- bare TiN(100) surface, MoCl5 adsorbed on a full inhibitor layer of butylamine (bound by BuNH2 → C4H10N* + ½ H2; 5.6 per nm²), less one molecule per cell,, 1.78 nm² cell: optB88-vdW//r²SCAN+rVV10 (remark: not checked against measurements) adsorption energy for molecular (undissociated) adsorption, negative if favourable -2.86 eV
- hydroxylated monoclinic HfO2(-111) surface with 2.3 terminal and 2.3 bridging OH groups per nm², HfCl4 adsorbed on a full inhibitor layer of (dimethylamino)trimethylsilane (bound by SiMe3(NMe2) + H* → SiC3H9* + C2H7N; 3.1 per nm²), less one molecule per cell,, 1.31 nm² cell: optB88-vdW//r²SCAN+rVV10 (remark: not checked against measurements; the reference layer relaxed to a lower form) adsorption energy for molecular (undissociated) adsorption, negative if favourable -2.23 eV
- a-SiO2 with a surface OH coverage of 4.1 per nm², bis(1-dimethylamino-2-propoxo)nickel adsorbed, 1.45 nm² cell: ωB97M-V//r²SCAN+rVV10 (remark: not checked against measurements; one patch of a glass that a learned potential made; the slab has a lower form) adsorption energy for molecular (undissociated) adsorption, negative if favourable -1.96 eV
- W(110), with half a layer of O in threefold hollows (2×1), MoCl5 adsorbed on a full inhibitor layer of aniline (bound by aniline → C6H6N* + ½ H2; 3.5 per nm²), 1.70 nm² cell: optB88-vdW//r²SCAN+rVV10 (remark: not checked against measurements; the adsorbed precursor is ionized, so this holds only at about one per cell) adsorption energy for molecular (undissociated) adsorption, negative if favourable -0.98 eV
- Ru (0001), bare, tetrakis(dimethylamido)hafnium adsorbed on a full inhibitor layer of chlorotrimethylsilane (bound by SiMe3Cl → SiC3H8Cl* + ½ H2; 2.5 per nm²), less one molecule per cell,, 1.57 nm² cell: optB88-vdW//r²SCAN+rVV10 (remark: not checked against measurements; the inhibitors move aside, over an unknown barrier) adsorption energy for molecular (undissociated) adsorption, negative if favourable -2.05 eV